First-principles data

We ran r2SCAN+rVV10 on a SrSnO₃(010)/Ba₃In₂O₆(001) junction and found that its ideal work of separation is 3.02 J/m^2, its shortest interatomic distance across the interface is 2.02 Å and its dipole-induced potential shift at the interface is 1.25 eV.

We ran r2SCAN+rVV10 on P21/c MoO2(10-1) on Fm-3m Cu(110) and found that its ideal work of separation is 1.23 J/m^2, its shortest interatomic distance across the interface is 1.93 Å and its work function of MoO₂ minus that of Cu is 1.71 eV.

We ran r2SCAN+rVV10 with HSE06 band edges on the Rh(001)/LaAlO₃(101̄0) (rhombohedral perovskite type) interface and found that its Φ_Bn is 2.21 eV.

When P4/nmm BiOBr(001) on R-3m NaYS2(10-14) is calculated with r2SCAN+rVV10 with HSE06 band edges, the valence band offset E_v(BiOBr) − E_v(NaYS₂) is -2.05 eV and the conduction band offset E_c(BiOBr) − E_c(NaYS₂) is -2.44 eV.

When an InSe(0001) (P6₃/mmc)/GdVO₄(100) junction is calculated with r2SCAN+rVV10, the ideal work of separation is 0.289 J/m^2, the shortest interatomic distance across the interface is 3.05 Å and the dipole-induced potential shift at the interface is -0.111 eV.

When an Au(100)/SnF₄(001) junction is calculated with r2SCAN+rVV10, the shortest interatomic distance across the interface is 3.10 Å and the dipole-induced potential shift at the interface is -1.84 eV.

We ran r2SCAN+rVV10 with HSE06 band edges on cubic HfO₂(110) on a ZnWO₄(110) substrate and found that its valence band offset E_v(HfO₂) − E_v(ZnWO₄) is 0.804 eV and its conduction band offset E_c(HfO₂) − E_c(ZnWO₄) is 1.89 eV.

We ran r2SCAN+rVV10 with HSE06 band edges on CaO(100) on a BaZrN₂(001) substrate and found that its valence band offset E_v(CaO) − E_v(BaZrN₂) is -1.90 eV and its conduction band offset E_c(CaO) − E_c(BaZrN₂) is 1.42 eV.